{"compound": "Si(100)-(2×1), with one NH2 and one H on each dimer, and every NH2 on the same side of the row", "system": "etch step (*Si)2(*SiH)Si(NH2) + HCl(g) → (*Si)2(*SiH)SiCl + NH3(g) (HCl replacing NH2), 1.18 nm² cell", "method": "r2SCAN+rVV10", "zero-point correction to the reaction energy (from the separated reactants to the separated products) [eV]": 0.08}